When the point defect As_Ru in B2 TiRu (Pm-3m) (1 in 16) is calculated with HSE12s, the average DOS within approximately ±0.4 eV of the Fermi level is 0.297 states/eV per atom.
We ran GAM on cubic Sc3SiC (Pm-3m) and found that its average DOS within approximately ±0.4 eV of the Fermi level is 0.420 states/eV per atom.
When tetragonal HfPd5Al (P4/mmm) is calculated with HISS (remark: doubtful), the average DOS within approximately ±0.4 eV of the Fermi level is 0.141 states/eV per atom.
When orthorhombic Ag6Cu5Al (Amm2) is calculated with HSE06, the average DOS within approximately ±0.4 eV of the Fermi level is 0.255 states/eV per atom.
We ran r2SCAN on LaPt4Ni (P6/mmm) and found that its average DOS within approximately ±0.4 eV of the Fermi level is 0.716 states/eV per atom, its G_VRH is 76.90 GPa, its polycrystalline Young's modulus (Hill) is 203.2 GPa, its c11 is 285.3 GPa, its c12 is 142.8 GPa and its c13 is 131.0 GPa.
When orthorhombic Mg5Y3 (Cmmm) is calculated with HSE12s, the average DOS within approximately ±0.4 eV of the Fermi level is 0.670 states/eV per atom.
We ran HSE06 on the point defect V_Si⁰ (site 2 of 7) in monoclinic Ir2Pt6GeSi7 (Pm) (32-atom cell) and found that its average DOS within approximately ±0.4 eV of the Fermi level is 0.179 states/eV per atom.
We ran LDA on the point defect Gd_Ta (site 2 of 2) in 4Hb-TaS2 (25% Gd) and found that its average DOS within approximately ±0.4 eV of the Fermi level is 0.653 states/eV per atom, its DOS spin polarization near EF is -1.25 %, its net spin magnetic moment per cell is 6.99 μ_B and its highest spin magnetic moment among all atomic sites is 7.167 μ_B.